Relaxed structures from a DFT study of these cases:
- bulk polar (Pca21) Hf0.5Zr0.5O2; ordered alloy, stress-free
- bulk fluorite-type CoSi2; stress-free
- a shorted capacitor of polar (Pca21) Hf0.5Zr0.5O2 (001) between Si-ended CoSi2(001) electrodes; 8 cation planes thick, ordered alloy, fluorite-type CoSi2 strained to fit the film, abrupt single-domain model

They can include metastable forms, forms that only their symmetry keeps from distorting, and reference structures, such as a clean host or a free molecule. Many lattices were held, and may come from another functional. Learned potentials proposed many of the starting structures, and made any amorphous part.

A periodic stack of film and electrode (6 Co, 1 F, 8 Hf, 31 O, 16 Si and 8 Zr atoms), relaxed in r2SCAN+rVV10 with its third lattice vector free:
70
Lattice="0.0015 5.0351 0 -5.2453 0 0 0.1811 2.3847 31.0447" pbc="T T T"
Hf -0.156 4.953 0.01
O -1.889 0.942 0.651
O -4.522 1.634 0.669
O -1.217 3.604 1.249
O -3.863 4.016 1.247
Hf -5.059 2.642 2.513
Zr -2.438 5 2.518
O -0.667 0.939 3.202
O -3.297 1.682 3.181
O -1.364 3.614 3.77
O -4.009 4.021 3.771
Hf -0.153 4.976 5.043
Zr -2.776 2.641 5.052
O -1.922 0.911 5.7
O -4.552 1.655 5.725
O -1.206 3.607 6.304
O -3.852 4.019 6.302
Hf -5.057 2.652 7.571
Zr -2.435 4.99 7.578
O -3.285 1.691 8.215
O -0.659 0.938 8.251
O -1.356 3.612 8.832
O -4.003 4.027 8.833
Zr -2.772 2.634 10.098
Hf -0.156 4.977 10.1
O -1.94 0.889 10.73
O -4.557 1.668 10.753
O -1.212 3.592 11.367
O -3.855 4.017 11.362
Hf -5.042 2.647 12.613
Zr -2.429 4.975 12.63
O -3.256 1.702 13.237
O -0.605 5.908 13.183
O -1.33 3.568 13.915
O -3.969 4.019 13.892
Zr -2.792 2.62 15.149
Hf -0.161 5.019 15.071
O -4.682 1.789 15.644
O -1.973 5.856 15.565
O -3.94 4.188 16.448
O -1.239 3.658 16.522
F -3.031 2.007 17.423
Hf -4.989 2.776 17.604
Zr -2.421 4.978 17.654
O -0.758 6.148 18.224
Si -3.696 3.67 19.889
Si -1.049 3.729 19.944
Si -0.984 6.216 19.971
Si -3.576 6.191 20.089
Co -2.287 2.462 21.303
Co -4.957 4.965 21.303
Si -3.627 3.711 22.712
Si -1.003 3.713 22.714
Si -3.624 6.23 22.708
Si -1.002 6.23 22.749
Co -4.93 2.468 24.087
Co -2.324 4.956 24.087
Si -3.631 6.233 25.427
Si -1.009 6.227 25.43
Si -3.624 3.719 25.487
Si -0.999 3.707 25.472
Co -2.32 2.415 26.892
Co -4.945 5.011 26.889
Si -1.108 6.13 28.14
Si -3.737 6.339 28.144
Si -0.841 3.588 28.233
Si -3.467 3.841 28.218
O -1.209 6.099 29.811
O -3.837 6.366 29.815
Zr -2.602 5.04 31.031

A periodic stack of film and electrode (6 Co, 1 F, 8 Hf, 31 O, 16 Si and 8 Zr atoms), relaxed in r2SCAN+rVV10 with its third lattice vector free:
70
Lattice="0.0015 5.0351 0 -5.2453 0 0 -1.8067 -0.055 31.0413" pbc="T T T"
Hf -0.128 4.944 0.03
O -1.894 0.873 0.663
O -4.503 1.53 0.793
O -1.24 3.495 1.162
O -3.891 3.965 1.223
Hf -5.114 2.615 2.526
Zr -2.487 4.951 2.499
O -0.719 0.902 3.204
O -3.344 1.619 3.208
O -1.418 3.58 3.744
O -4.059 3.977 3.762
Zr -2.82 2.598 5.048
Hf -5.442 4.947 5.037
O -1.959 0.879 5.706
O -4.593 1.616 5.729
O -1.245 3.571 6.288
O -3.892 3.982 6.293
Hf -5.102 2.619 7.567
Zr -2.48 4.957 7.573
O -0.706 0.907 8.25
O -3.333 1.652 8.221
O -1.403 3.579 8.821
O -4.048 3.991 8.825
Zr -2.816 2.603 10.1
Hf -5.441 4.947 10.092
O -1.969 0.87 10.742
O -4.597 1.629 10.763
O -1.249 3.57 11.355
O -3.894 3.986 11.354
Hf -5.094 2.622 12.617
Zr -2.472 4.947 12.628
O -3.313 1.664 13.242
O -5.927 0.888 13.269
O -1.384 3.565 13.888
O -4.032 3.993 13.89
Zr -2.818 2.575 15.134
Hf -5.446 4.962 15.129
O -1.973 0.851 15.731
O -4.598 1.639 15.772
O -1.268 3.555 16.453
O -3.916 3.994 16.452
Hf -5.035 2.72 17.68
Zr -2.418 4.828 17.709
O -6.27 1.204 18.296
O -3.662 1.334 18.3
Si -6.325 1.231 20.027
Si -3.669 1.225 20.031
Si -6.32 3.754 19.96
Si -3.726 3.761 19.965
Co -5.017 0.015 21.284
Co -2.391 2.489 21.277
Si -6.324 1.253 22.741
Si -3.705 1.253 22.739
Si -6.329 3.769 22.708
Si -3.699 3.769 22.7
Co -2.396 -0.007 24.101
Co -5.011 2.514 24.103
Si -6.321 3.768 25.444
Si -3.701 3.774 25.43
Si -6.329 1.248 25.466
Si -3.703 1.259 25.487
Co -5.043 0.001 26.919
Co -2.359 2.507 26.917
Si -3.581 3.909 27.988
Si -6.23 3.669 28.141
Si -6.493 1.104 28.35
Si -3.834 1.394 28.281
O -6.153 3.585 29.832
F -3.547 3.956 29.834
Zr -4.688 2.424 30.986
